Computed values

| compound | symmetry | method | average volume per atom [Å3/atom] |
|---|---|---|---|
| BiSn | #69 | r2SCAN+rVV10 | 30.3 |
| MgCo2RuC | P4/mmm | DFT-r2SCAN | 11.7 |
| Ge3La2Rh | #191 | DFT-r2SCAN | 22.9 |
| GeNa2OSe2 | #36 | DFT-r2SCAN | 23.0 |